monoclinic ZrNa₂Te₃ (C2/m, No. 12) / r2SCAN / bulk modulus B0: 29 GPa
orthorhombic SnZrO₄ (Cmmm, No. 65), temperature: 300 / HSE06 / component of the lattice thermal conductivity tensor along c at room temperature (DFT-HSE06, BTE): 40.31 W/m-K
GaO (Imm2) / r²SCANh / V/N: 15.2 Å^3/atom
Fe2GeO4 (Fd-3m) / Boltzmann equation in the hybrid HSE06 (remark: without scattering by spins, k-mesh untested) / max-to-min anisotropy ratio of the phonon thermal conductivity at room temperature from HSE06 BTE calculations: 1.10 / lowest directional lattice thermal conductivity at room temperature from the Boltzmann transport equation with HSE06: 10.77 W/m-K / orientationally averaged κph at room temperature from the BTE with HSE06 force constants: 11.51 W/m-K / directionally averaged HSE06 κL at room temperature with 20 nm grains: 4.81 W/m-K
monoclinic ThCu₂K₂S₄ (C2/m, No. 12) / r²SCAN+rVV10 / magnetic moment per atom: 0.00 μB per atom
CaIrIn4 (Pmma) / the bands' velocities (r²SCAN, with PBEsol's spin-orbit correction) / ωp (r2SCAN + SOC correction, if any): 3.31 eV
Cu2ScTe3 (C2/m) / r2SCAN / enthalpy of formation: -0.64 eV/atom
rhombohedral thallium hexafluoroarsenate (TlAsF₆) (R3̄, No. 148), (213̄1) surface plane / r²SCAN+rVV10 / surface formation energy: 0.26 J/m2
monoclinic Ta₂AlO₆ (P2₁/c, No. 14) / HSE06, on the structure from r²SCANh / electronic contribution to the relative permittivity at the HSE06 level: 4.98
MgHg4Te5 (I-4) / r²SCAN+rVV10 / V/N: 34.4 Å^3/atom
hexagonal AlPtTh (P6̄2m, No. 189) / linear response in r²SCAN / electron-phonon mass enhancement parameter λ at the r2SCAN level: 0.26
monoclinic hafnium triselenide (HfSe₃) (P2₁/m, No. 11) / r2SCAN / enthalpy of formation: -1.17 eV/atom